{"formula": "Ce-Pt-Zn-Al compound Ce₂Pt₄ZnAl₃", "sg": "No. 115", "case": "keeping the Ce₂Pt₄ZnSn₃ lattice", "xc": "PBEsol+SOC", "net magnetic moment [μB/atom]": 0.18}
{"formula": "Mn-Fe-Co-Pd compound Mn₃Fe₇Co₂Pd₂", "sg": "No. 99", "case": "keeping the Mn₃Fe₇Pt₂Pd₂ lattice", "xc": "DFT-PBEsol", "remark": "doubtful: the cells may be in different spin or electronic states, so their differences needn't come from the stated change", "net magnetic moment [μB/atom]": 2.23}
{"formula": "ZnGeSb₂", "sg": "No. 160", "xc": "DFT-r2SCAN", "density of states within about 0.2 eV of the Fermi level [states/eV per atom]": 0.188, "mean Fermi velocity [10⁵ m/s]": 5.033}
{"formula": "Ca-Ru-Pd-Zn compound Ca₂RuPdZn", "sg": "No. 44", "xc": "PET-OMat-S (machine-learned potential)", "volume [Å³/atom]": 21.2}
{"formula": "strontium magnesium platinum silicide (SrMgPt₂Si₂)", "sg": "No. 164", "xc": "WC", "density of states within about 0.2 eV of the Fermi level [states/eV per atom]": 0.375}
{"formula": "Pb₂Zn₂Se₃Te", "sg": "No. 5", "xc": "DFT-r2SCAN", "volume [Å³/atom]": 31.2}
{"formula": "Y-Hf-Zn-Al compound Y₃HfZn₂Al₆", "sg": "No. 160", "xc": "PET-OMat-S (machine-learned potential)", "lowest optical phonon at the zone centre (negative if imaginary) [cm⁻¹]": 88.79}
{"formula": "Mg-Nb-Ir compound Mg₃NbIr₄", "sg": "No. 65", "xc": "DFT-PBEsol", "volume [Å³/atom]": 15.0}
{"formula": "PbSiOSe₂", "sg": "No. 19", "xc": "SevenNet-0 (machine-learned potential)", "shear modulus (Hill average) [GPa]": 10.05, "Young's modulus (Hill average) [GPa]": 26.57, "Poisson's ratio (Hill average)": 0.322, "longitudinal speed of sound in a polycrystal [km/s]": 2.699, "transverse speed of sound in a polycrystal [km/s]": 1.383, "elastic Debye temperature [K]": 156.0}
{"formula": "nevskite (BiSe)", "sg": "No. 164", "case": "-1.5% axial strain in the [1-100] direction", "xc": "rVV10", "energy relative to the unstrained cell [meV/atom]": 0.912, "uniaxial stress, positive in tension [GPa]": -0.720}
{"formula": "Ta4Ir5P5", "sg": "I-4", "case": "at 4 GPa", "xc": "DFT-HSE06", "lattice constant a [Å]": 9.110, "lattice constant c [Å]": 5.841, "density [g/cm³]": 12.60, "mean distance to the nearest neighbour [Å]": 2.471}
{"formula": "V-Mn-Fe-Al compound V₂Mn₂FeAl", "sg": "No. 63", "xc": "DFT-PBEsol", "longitudinal speed of sound in a polycrystal [km/s]": 6.998, "transverse speed of sound in a polycrystal [km/s]": 3.618, "elastic Debye temperature [K]": 526.6}
{"formula": "Cu-Ni-Sn compound Cu₂NiSn₃", "sg": "No. 65", "xc": "BEEF-vdW", "formation energy [eV/atom]": 0.00}
{"formula": "Sn3Te4", "sg": "R-3m", "xc": "rVV10", "volume [Å³/atom]": 34.2}
{"formula": "barium strontium oxide (BaSrO₂)", "sg": "No. 187", "case": "+2% axial strain in the [11-20] direction", "xc": "GW (G₀W₀@PBE)", "theoretical smallest direct gap [eV]": 4.180}
{"formula": "vanadium tantalum sulfide (VTaS₄)", "sg": "No. 13", "xc": "PBEsol+DMFT", "largest lasting moment of a d shell in the paramagnet [μB]": 0.757, "largest instantaneous moment of a d shell [μB]": 1.965, "mass enhancement of the quasiparticles": 1.529}